{"formula": "corundum-type dicobalt trioxide", "xc": "HSE06 hybrid DFT", "calculated band gap [eV]": 3.64, "lab value": "Co2O3 (phase not stated): band gap = 1.8 eV (approximate value)"}
{"formula": "Ag₂TlAsS₄", "sg": "I222", "xc": "r2SCAN+rVV10", "formation energy [eV/atom]": -0.22}